Computed values

According to SevenNet-l3i5 (machine-learned potential), Mo3Ta2C5 (P-6m2) has an enthalpy of formation of -0.15 eV per atom.

According to DFT (PBE), AgIn3 (P63/mmc) (remark: doubtful: it includes the strain energy of another functional's geometry) has an enthalpy of formation of 0.11 eV per atom.

According to SCAN, AlMg (Pm-3m) has an enthalpy of formation of 0.07 eV per atom.

According to DFT (PBEsol), ordered TiIn0.25Al0.75 (Cmmm) has an enthalpy of formation of -0.35 eV per atom.

According to r2SCAN meta-GGA, Nb2CaPbO6 (P4/mmm) (remark: doubtful: it includes the strain energy of another functional's geometry) has an enthalpy of formation of -2.63 eV per atom.

At the r2SCAN meta-GGA level, Al6Zr3Hf3C10 (P3m1) shows an enthalpy of formation of -0.78 eV per atom.

According to DFT (PBE), Fe2GaAs (P21) (remark: doubtful: it includes the strain energy of another functional's geometry) has an enthalpy of formation of -0.01 eV per atom.

At the DFT (PBE) level, In4Ni2Lu (Pnma) shows an enthalpy of formation of -0.26 eV per atom.

At the DFT (PBE) level, SnZnNiRu (P4mm) shows an enthalpy of formation of -0.06 eV per atom.

At the DFT (PBE) level, GaCuSSe (Ama2) shows an enthalpy of formation of -0.49 eV per atom.

At the r2SCAN meta-GGA level, Pb3GeSe4 (P4/mmm) shows an enthalpy of formation of -0.50 eV per atom.

At the PBE+U level, Ni2Mn2OF6 (Fd-3m) shows an enthalpy of formation of -2.40 eV per atom.

According to DFT-LDA, ordered Si1.5Ge0.5C (P3m1) (remark: doubtful: it includes the strain energy of another functional's geometry) has an enthalpy of formation of 0.05 eV per atom.

According to DFT (PBEsol), CoAgFe2 (Cmmm) has an enthalpy of formation of 0.25 eV per atom.

At the DFT (PBE) level, Ta3SbS10 (P4mm) shows an enthalpy of formation of -0.33 eV per atom.

According to DFT-LDA, Co3PtSiS2 (R-3m) (remark: doubtful: it includes the strain energy of another functional's geometry) has an enthalpy of formation of -0.21 eV per atom.

At the DFT (PBE) level, MgCa2SrSi2 (Pmn2_1) shows an enthalpy of formation of -0.34 eV per atom.

According to MACE-MPA-0 (machine-learned potential), a two-dimensional structure of TiHf3SSe7 has an enthalpy of formation of -1.32 eV per atom.

At the PET-OMat-S (machine-learned potential) level, Pd2Si (P63/mmc) shows an enthalpy of formation of -0.53 eV per atom. In the lab, Pd2Si (P-62m) shows a formation enthalpy of -240 kJ/mol (298 K).

At the DFT (PBE) level, gallium vanadate (P-42_1m) shows an enthalpy of formation of -1.96 eV per atom.

At the DFT (PBEsol) level, Ru2SrBaO6 (Fm-3m) shows an enthalpy of formation of -1.85 eV per atom.

According to SevenNet-0 (machine-learned potential), BiSn2ScO6 (Amm2) has an enthalpy of formation of -1.64 eV per atom.

At the RPBE level, AgYSeTe (R3m) (remark: doubtful: it includes the strain energy of another functional's geometry) shows an enthalpy of formation of -1.00 eV per atom.

According to DFT (PBEsol), ordered Ge0.5Si0.5O2 (P-3m1) has an enthalpy of formation of -2.19 eV per atom.